First-principles data

r2SCAN on r2SCAN+rVV10 geometries predicts that a Si atom (in Cl3Si; bonded to 3 Cl, and to As of the surface) of reacted SiCl4 (split into Cl3Si (on As) and Cl (on Ga)) on clean In0.5Ga0.5As(110) surface (adsorbed at an areal density of 0.69/nm²) (remark: the alloy is an ordered stand-in; other products may be lower) has a Bader charge of Si (ground state) of 2.37 e, a Bader charge of Si (with the core hole, counting its charge) of 1.55 e and an adsorbate's gain of Bader electrons with the core hole (which overstates the charge transfer) of 0.85. r2SCAN on r2SCAN+rVV10 geometries predicts that a Si atom (bonded to H and 3 Cl) of intact adsorbed SiHCl3 on TiO2(101) (anatase, clean surface) (adsorbed at an areal density of 0.86/nm²) (remark: at best metastable, as a reacted form is lower) has a Bader charge of Si (ground state) of 2.81 e, a Bader charge of Si (with the core hole, counting its charge) of 2.16 e and an adsorbate's gain of Bader electrons with the core hole (which overstates the charge transfer) of 0.10. r2SCAN on r2SCAN+rVV10 geometries gives a surface Si atom (bonded to 4 Ni and Si, and to Cl of the adsorbate; level with the adsorbate-free surface's top heavy atom; one of 2 alike) beside intact adsorbed InCl3 on clean NiSi(010) surface (indexed in Pnma with b as the shortest axis) (adsorbed at an areal density of 0.89/nm²) (remark: the thin slab distorts; the surface is metastable, as it has a lower form; partly dissociated, with a bond stretched by over 18%; at best metastable, as a reacted form is lower) a Bader charge of Si (ground state) of 0.79 e, a Bader charge of Si (with the core hole, counting its charge) of 0.03 e and a range of the initial-state Si 2p3/2 shifts over the like atoms (highest less lowest) of 0.09 eV. r2SCAN meta-GGA predicts that a complex of substitutional O on the C site and interstitial H (O_C–H_i) in 4H-SiC (4H phase, q = -1, C lattice site with 4 C–Si distances of 1.89 Å) has a Bader charge of Si (one atom 1.3 Å from the defect's centre) of 2.84 e, a Bader charge of Si (one atom 1.8 Å from the defect's centre) of 2.22 e, a Bader charge of C (one atom 2.3 Å from the defect's centre) of -2.74 e, a Bader charge of Si (one atom 2.5 Å from the defect's centre) of 2.87 e, a Bader charge of Si (one atom 2.6 Å from the defect's centre) of 1.96 e and a Bader charge of C (mean over 2 atoms 2.6 Å from the defect's centre) of -2.67 e. r2SCAN on r2SCAN+rVV10 geometries predicts that a surface Si atom (bonded to 4 O, and to O of the adsorbate; 1.5 Å below the adsorbate-free surface's top heavy atom) beside intact adsorbed O3 on surface of dried amorphous SiO2, with exposed Si atoms under strain and 1.4 free OH per square nanometre (adsorbed at an areal density of 0.69/nm²) (remark: one small patch, and a learned potential made the glass; the surface is metastable, as it has a lower form) has a Bader charge of Si (ground state) of 3.23 e. r2SCAN on r2SCAN+rVV10 geometries gives a surface Si atom (bonded to Si and 2 Ge, and to F of the adsorbate; 0.5 Å below the adsorbate-free surface's top heavy atom; one of 2 alike) beside reacted WF6 (split into F5W (on Ge and Si) and F (on Si)) on bare Si0.5Ge0.5(100) in the p(2×2) buckled-dimer reconstruction (adsorbed at an areal density of 0.82/nm²) (remark: one random arrangement of the alloy; other products may be lower; less sure, as electrons probably drifted into a level that the hole pulls down) a Bader charge of Si (with the core hole, counting its charge) of 0.21 e. r2SCAN on r2SCAN+rVV10 geometries gives a Si atom (bonded to 3 H and Cl, and to Ti of the surface) of intact adsorbed SiH3Cl on clean C54 TiSi2(001) surface (adsorbed at an areal density of 0.64/nm²) (remark: the thin slab distorts; the surface is metastable, as it has a lower form; at best metastable, as a reacted form is lower) a Bader charge of Si (ground state) of 1.88 e, a Bader charge of Si (with the core hole, counting its charge) of 0.92 e and an adsorbate's gain of Bader electrons with the core hole (which overstates the charge transfer) of 1.00. r2SCAN on r2SCAN+rVV10 geometries gives a surface Si atom (bonded to H and 3 Si; 2.0 Å below the adsorbate-free surface's top heavy atom) beside reacted Cl2 (split into 2 × Cl (on Si)) on H/Si(110) (1 ML, one H on each top Si) (adsorbed at an areal density of 0.80/nm²) (remark: other products may be lower) a Bader charge of Si (ground state) of 0.55 e and a Bader charge of Si (with the core hole, counting its charge) of -0.78 e. r2SCAN on r2SCAN+rVV10 geometries gives a Si atom (bonded to N and 3 C) of intact adsorbed SiMe3(NMe2) on bare monoclinic-phase HfO2 (001) substrate (adsorbed at an areal density of 0.95/nm²) (remark: the surface is metastable, as it has a lower form; a bond of the surface opens) a Bader charge of Si (ground state) of 2.84 e, a Bader charge of Si (with the core hole, counting its charge) of 1.96 e and an adsorbate's gain of Bader electrons with the core hole (which overstates the charge transfer) of 0.14. r2SCAN meta-GGA gives a complex of substitutional Si on the La site and interstitial H (Si_La–H_i) in hexagonal La2O3 (charge +2, atom: Si with 4 O at 1.65 to 1.67 Å, part of the defect) a Bader charge of Si (ground state) of 3.15 e. r2SCAN meta-GGA predicts that Si on Ta's site in amorphous TaB2 (mean over sites) (remark: a learned potential made the glass) has a Bader charge of Si of 1.15 e, a Bader volume of Si of 10.1 Å³, a magnetic moment of Si of 0 μB and a distance from Si to its nearest atom of 2.03 Å. r2SCAN on r2SCAN+rVV10 geometries predicts that a surface Si atom (bonded to 3 N, and to F of the adsorbate; 0.4 Å below the adsorbate-free surface's top heavy atom; one of 2 alike) beside intact adsorbed SiF4 on clean β-Si3N4(0001) surface (adsorbed at an areal density of 0.67/nm²) (remark: the surface is metastable, as it has a lower form; partly dissociated, with a bond stretched by over 18%; at best metastable, as a reacted form is lower) has a Bader charge of Si (ground state) of 3.05 e, a Bader charge of Si (with the core hole, counting its charge) of 2.98 e and a range of the initial-state Si 2p3/2 shifts over the like atoms (highest less lowest) of 0.27 eV. r2SCAN meta-GGA gives Si diffusing by the vacancy mechanism in cubic NiAl (space group Pm-3m, #221) (Si substituting for Ni together with an Ni vacancy as the initial state, whose lowest-energy solute-vacancy complex places Si on an Al site) a Bader charge of Si (in the lowest state) of -0.21 e, a magnetic moment of Si (in the lowest state) of 0 μB, a relaxation volume (in the lowest state) of 1.6 Å³, a shortest Si-Ni distance (in the lowest state) of 2.35 Å and a shortest Si-Al distance (in the lowest state) of 2.64 Å. r2SCAN meta-GGA predicts that a complex of substitutional F on the O site and substitutional Si on the Ge site (FO–SiGe) in rutile GeO2 (charge +1, atom: Si with 5 O at 1.70 to 1.77 Å and 1 F at 2.10 Å, part of the defect) has a Bader charge of Si (ground state) of 3.25 e. r2SCAN meta-GGA gives a complex of a B-on-N antisite defect and substitutional Si on the B site (BN–SiB) in h-BN (space group P63/mmc, #194) (at the measured lattice, charge -1, atom: Si with 2 N at 1.69 Å and 1 B at 1.75 Å, part of the defect) a Bader charge of Si (ground state) of 2.35 e. r2SCAN on r2SCAN+rVV10 geometries predicts that a surface Si atom (bonded to 3 Co and 3 Si, and to Ti of the adsorbate; level with the adsorbate-free surface's top heavy atom) beside intact adsorbed TiBr4 on bare CoSi2(111) slab whose topmost trilayer is Si–Co–Si (adsorbed at an areal density of 0.91/nm²) (remark: partly dissociated, with a bond stretched by over 18%; at best metastable, as a reacted form is lower) has a Bader charge of Si (ground state) of 0.53 e and a Bader charge of Si (with the core hole, counting its charge) of -0.35 e. r2SCAN on r2SCAN+rVV10 geometries gives a Si atom (in a molecule with no bond to the surface; bonded to 3 O and C) of intact adsorbed SiPh(OMe)3 on hydroxylated α-Al2O3(0001) slab carrying 15.3 bridging OH groups per square nanometer of surface (adsorbed at an areal density of 0.73/nm²) a Bader charge of Si (ground state) of 3.10 e, a Bader charge of Si (with the core hole, counting its charge) of 2.97 e and an adsorbate's gain of Bader electrons with the core hole (which overstates the charge transfer) of 0.07. r2SCAN on r2SCAN+rVV10 geometries predicts that a Si atom (in C3H9Si; bonded to 3 C, and to 3 Ru of the surface) of the adsorbed product of the step SiMe3(NMe2) → SiMe3* + NMe2* on bare Ru(0001) surface (adsorbed at an areal density of 0.99/nm²) (remark: the product may have lower forms) has a Bader charge of Si (ground state) of 2.09 e, a Bader charge of Si (with the core hole, counting its charge) of 1.15 e and an adsorbate's gain of Bader electrons with the core hole (which overstates the charge transfer) of 1.05. r2SCAN on r2SCAN+rVV10 geometries predicts that a Si atom (bonded to 3 C and Cl) of intact adsorbed SiMe3Cl on fluorinated ZnO(10-10) surface of wurtzite, 11.9 F per nm² (adsorbed at an areal density of 0.75/nm²) (remark: the surface is metastable, as it has a lower form; at best metastable, as a reacted form is lower; a bond of the surface opens) has a Bader charge of Si (ground state) of 2.78 e, a Bader charge of Si (with the core hole, counting its charge) of 1.83 e and an adsorbate's gain of Bader electrons with the core hole (which overstates the charge transfer) of 0.09. r2SCAN on r2SCAN+rVV10 geometries gives a Si atom (in C3H9Si; bonded to 3 C, and to O of the surface) of reacted SiMe3Cl (split into C3H9Si (on O) and Cl (on Ga)) on clean β-Ga2O3(010) surface (adsorbed at an areal density of 0.73/nm²) (remark: the surface is metastable, as it has a lower form; other products may be lower) a Bader charge of Si (ground state) of 2.88 e, a Bader charge of Si (with the core hole, counting its charge) of 2.16 e and an adsorbate's gain of Bader electrons with the core hole (which overstates the charge transfer) of 0.26. r2SCAN meta-GGA gives a complex of substitutional O on the P site and substitutional Si on the In site (OP–SiIn) in cubic InP (space group F-43m, #216) (charge 0, atom: Si with 1 O at 1.62 Å and 3 P at 2.28 to 2.37 Å, part of the defect) a Bader charge of Si (ground state) of 2.30 e. r2SCAN meta-GGA predicts that a Si atom (bonded to 3 O at 1.61 to 1.66 Å and 1 Si at 2.41 Å; 1.4 Å from the defect's centre; 5.3 Å into the amorphous SiO2 from the electrode's outer plane) at an O vacancy (4.1 Å into the amorphous SiO2 from the electrode's outer plane) in a stack of amorphous HfO2/amorphous SiO2 stack sandwiched between TiN(001) electrodes with 1.7 additional oxygen atoms/nm² (remark: one small model of the interface; the stack has a lower, rebuilt form) has a Bader charge of Si (ground state) of 2.47 e and a gain of electrons on the atom with a core hole (in the bands within about 1 eV of the Fermi level) of 0.16. r2SCAN meta-GGA predicts that a complex of substitutional F on the O site and substitutional N on the O site (FO–NO) in tetragonal ZrSiO4 (space group I41/amd, #141) (charge 0, atom: Si with 2 O at 1.61 Å, 1 N at 1.62 Å and 1 F at 1.71 Å, 1.6 Å from the defect) has a Bader charge of Si (ground state) of 3.14 e and a change in the Bader charge of Si (from the perfect crystal) of -0.05 e. r2SCAN on r2SCAN+rVV10 geometries predicts that a Si atom (in Cl2HSi; bonded to H and 2 Cl, and to O of the surface) of reacted SiHCl3 (split into Cl2HSi (on O) and Cl (on In)) on bixbyite In2O3 exposing an adsorbate-free (111) plane (adsorbed at an areal density of 0.56/nm²) (remark: other products may be lower) has a Bader charge of Si (ground state) of 2.90 e, a Bader charge of Si (with the core hole, counting its charge) of 2.45 e and an adsorbate's gain of Bader electrons with the core hole (which overstates the charge transfer) of 0.32.